Formula, Symmetry, Theory, Remark, Result
Mg₂VF₆, P4₂/mnm, hybrid DFT (HSE06), -, free path beyond which half of the heat is carried at 300 K by the Boltzmann equation in HSE06 23.5 nm; share of the heat-carrying phonons' scattering that is by four-phonon collisions at 300 K by the Boltzmann equation in HSE06 7.4 %
Sc₄In₂O₉, P-3c1, r²SCAN+rVV10, -, shear modulus 80 GPa; Young's modulus 209 GPa
ordered Ga₀.₅Al₀.₅As₀.₅P₀.₅, I2₁2₁2₁, DFT (r2SCAN), -, bulk modulus 81 GPa
Er2ZnGe3, Fmmm, DFT (r2SCAN), -, rise of the highest Raman-active line for 1% of linear compression 7.21 cm⁻¹
Cr₃N₂, R-3c, DFT (r2SCAN), the magnetic order is undecided, net moment 0.42 μB per atom
(01-1) ordered Ge₀.₁₈₇₅Si₀.₈₁₂₅ surface, P1, DFT (r2SCAN), -, surface energy 1.40 J/m²
defect chalcopyrite mercury gallium selenide, -, DFT (r2SCAN), -, volume 26.2 Å³ per atom
silver ditungstate, P-1, DFT (r2SCAN), -, net moment 0.00 μB per atom